When SSeSi [Ima2] is calculated with DFT-HSE06, the ΔHf is -0.65 eV/atom.